DFT (PBEsol) run on La3NPBi(010) surface in P21/m, 8.6 Å thin film finished: ionization potential = 3.05 eV